Calculated properties

With HSEsol, we obtain for substitutional magnesium on the zinc site (14-fold site) in Zn3FeY4 (space group P4/mmm, No. 123) (site fraction 1/12) (remark: doubtful) a total magnetization of the cell of 8.345 μB. With LDA, we obtain for substitutional iron on the iridium site (site 1 of 2) in Ir2SrP2 (space group P32, No. 145) (site fraction 1/18) a total magnetization of the cell of 0.976 μB and a largest on-site spin moment of 0.804 μB. Calculations on substitutional nitrogen on the oxygen site (site 2 of 2) in Fe2Ba3O5Te (space group P4/mmm, No. 123) (site fraction 1/15) with r2SCAN+rVV10 (remark: not the ground state) yield a total magnetization of the cell of 28.75 μB and a largest on-site spin moment of 3.849 μB. Calculations on B substituting for Si in Ba3SiO5 (space group I4/mcm) (1 in 8) with HLE16 yield a total magnetization of the cell of 0.998 μB and a largest on-site spin moment of 0.140 μB. With r²SCAN, we obtain for a neutral missing barium atom (8-fold site) in Ni3Ba2NaO6 (space group Fmmm, No. 69) (supercell of 24 atoms) a total magnetization of the cell of 4 μB and a largest on-site spin moment of 0.629 μB. Calculations on substitutional sulfur on the bromine site (site 3 of 3) in Sc2H2ClBr3 (space group P3m1, No. 156) (site fraction 1/12) with DSH (remark: doubtful) yield a total magnetization of the cell of 1 μB and a largest on-site spin moment of 0.400 μB. Calculations on a neutral O vacancy (site 3 of 3) in Sr3IrO6 (space group P21/c) (40-atom cell) with GGA-PBEsol (remark: not the ground state) yield a total magnetization of the cell of 10 μB and a largest on-site spin moment of 1.230 μB. Calculations on substitutional cadmium on the aluminum site (site 1 of 2) in ordered In0.75Al0.25As (space group Pm, No. 6) (site fraction 1/4) with r²SCAN (remark: doubtful) yield a total magnetization of the cell of 0.250 μB and a largest on-site spin moment of 0.057 μB. Calculations on a neutral missing cadmium atom (site 3 of 5) in Hg2Cd5S6Se (space group Imm2, No. 44) (supercell of 28 atoms) with r²SCAN (remark: doubtful: the moment doesn't fit the electron count, so bands are partly filled on this k-mesh) yield a total magnetization of the cell of 1.726 μB and a largest on-site spin moment of 0.322 μB. With GGA-PBEsol, we obtain for a neutral missing cadmium atom (site 2 of 4) in ZnCd4MgS6 (space group Pm, No. 6) (supercell of 24 atoms) (remark: doubtful) a total magnetization of the cell of 0.297 μB and a largest on-site spin moment of 0.073 μB. Calculations on a neutral K-on-Ag antisite in KAg2FeV2O8 (space group P-3) (42-atom cell) with r2SCAN+rVV10 (remark: not the ground state) yield a total magnetization of the cell of 15 μB and a largest on-site spin moment of 4.028 μB. With r2SCAN+rVV10, we obtain for Sb substituting for Te (4-fold site) in Cs2Te3 (space group Immm) (1 in 21) a total magnetization of the cell of 1 μB and a largest on-site spin moment of 0.365 μB. Calculations on substitutional tantalum on the aluminum site in monoclinic NbAlO4 (site fraction 1/6) with r²SCAN yield a total magnetization of the cell of 2 μB. Calculations on a neutral La-on-Au antisite in SrLaAuSTe2 (space group Cmcm) (36-atom cell) with r2SCAN+D3(BJ)-ATM (remark: doubtful: the moment doesn't fit the electron count, so bands are partly filled on this k-mesh) yield a total magnetization of the cell of 1.617 μB and a largest on-site spin moment of 0.312 μB. With r2SCAN+D4, we obtain for substitutional bismuth on the sulfur site in InAgMg2S4 (space group I-42m, No. 121) (5% Bi doping) a total magnetization of the cell of 1 μB and a largest on-site spin moment of 0.308 μB. Calculations on Ca substituting for V in Zn3V2O8 (space group Cmce) (1 in 4) with BEEF-vdW (remark: doubtful: the run may have ended in a false, metastable or unconverged electronic or spin state) yield a total magnetization of the cell of 1.05 μB and a largest on-site spin moment of 0.288 μB. Calculations on a neutral missing zinc atom (site 3 of 5) in Zn5HgMg2S8 (space group P3m1, No. 156) (supercell of 64 atoms) with LDA (remark: doubtful: the moment doesn't fit the electron count, so bands are partly filled on this k-mesh) yield a total magnetization of the cell of 1.258 μB and a largest on-site spin moment of 0.155 μB. With r²SCAN, we obtain for Ag substituting for Ca in CaAl2O4 (space group P21/m) (1 in 4) a total magnetization of the cell of 1 μB and a largest on-site spin moment of 0.438 μB. With r2SCAN+D3(BJ), we obtain for neutral sulfur on the phosphorus site in VCsP2S7 (space group C2, No. 5) (supercell of 33 atoms) a total magnetization of the cell of 5 μB and a largest on-site spin moment of 1.796 μB. Calculations on Au substituting for Cd in KNaCdSnS4 (space group I-4) (1 in 4) with LDA yield a total magnetization of the cell of 0.998 μB and a largest on-site spin moment of 0.278 μB. Calculations on neutral hydrogen in an interstitial position in CoHgC4N4S4 (space group C2, No. 5) (supercell of 28 atoms) with r²SCAN yield a total magnetization of the cell of 5 μB and a largest on-site spin moment of 2.475 μB. With r2SCAN+D3(BJ), we obtain for a neutral missing sodium atom in NaIO3 (space group Pnma, No. 62) (supercell of 40 atoms) a total magnetization of the cell of 1 μB and a largest on-site spin moment of 0.450 μB. Calculations on a neutral missing zinc atom in Zn2Hg2OF6 (space group Fd-3m, No. 227) (supercell of 44 atoms) with r²SCAN (remark: doubtful: the moment doesn't fit the electron count, so bands are partly filled on this k-mesh) yield a total magnetization of the cell of 1.778 μB and a largest on-site spin moment of 0.359 μB. With HSE, we obtain for substitutional ruthenium on the antimony site (site 2 of 2) in GeSb2Te4 (space group R3m, No. 160) (site fraction 1/8) (remark: doubtful) a total magnetization of the cell of 0.250 μB and a largest on-site spin moment of 0.060 μB. Calculations on a neutral K vacancy (site 2 of 2) in K2NaSbO4 (space group I-4) (32-atom cell) with GGA-PBEsol yield a total magnetization of the cell of 1 μB and a largest on-site spin moment of 0.075 μB. With r²SCAN, we obtain for Fe substituting for Ru in Ti6RuCo3Cu2 (space group P4mm) (1 in 4) (remark: doubtful: two programs disagree under PBEsol) a total magnetization of the cell of 3.991 μB. With TASK, we obtain for substitutional hydrogen on the oxygen site (site 1 of 2) in SiO2 (space group P6322, No. 182) (site fraction 1/24) a total magnetization of the cell of 1.004 μB and a largest on-site spin moment of 0.241 μB. With r²SCAN, we obtain for a neutral missing mercury atom in HgCuF5 (space group P-1, No. 2) (supercell of 28 atoms) a total magnetization of the cell of 0.002 μB and a largest on-site spin moment of 1.043 μB. Calculations on substitutional copper on the indium site in cubic spinel In2CdO4 (site fraction 1/8) with GGA-PBEsol yield a total magnetization of the cell of 2 μB and a largest on-site spin moment of 0.904 μB. With r2SCAN+rVV10, we obtain for a neutral Ir-on-Mn antisite in IrMnO4 (space group I41md) (24-atom cell) a total magnetization of the cell of 1.989 μB and a largest on-site spin moment of 2.542 μB. With GGA-PBEsol, we obtain for a neutral missing rubidium atom (5-fold site) in RbSO2H (space group C2/m, No. 12) (supercell of 40 atoms) (remark: doubtful: the cell isn't fully relaxed) a total magnetization of the cell of 0.837 μB and a largest on-site spin moment of 0.371 μB. With AM05, we obtain for substitutional iron on the ruthenium site in AlCuRu (space group F-43m, No. 216) (site fraction 1/8) (remark: doubtful: the moment doesn't fit the electron count, so bands are partly filled on this k-mesh) a total magnetization of the cell of 2.445 μB and a largest on-site spin moment of 2.592 μB.